DFT results

## Cs<sub>3</sub>Nb<sub>2</sub>Cl<sub>15</sub> in P321, temperature: 300, bands: hse06, doping: 19
Boltzmann transport at a constant relaxation time (r2SCAN's bands fitted to HSE06's, with spin-orbit coupling) results
CRTA Seebeck coefficient α at n<sub>h</sub> = 10¹⁹ cm⁻³ and T = 300 K: 370 uV/K
transport effective mass at a hole density of 10¹⁹ cm⁻³ and 300 K: 0.34 m_e
Fermi surface complexity factor at a hole concentration of 10¹⁹ cm⁻³ and 300 K: 11.7
p-type PF_max (300 K, τ = 10 fs): 22.1 μW/(cm K²)
(S²σ)_max for hole doping along the highest-PF axis (CRTA, τ = 10 fs, T = 300 K): 66.2 μW/(cm K²)
peak σS² along the most favourable axis relative to σS² along the least favourable axis at equal p-type doping (300 K): 1000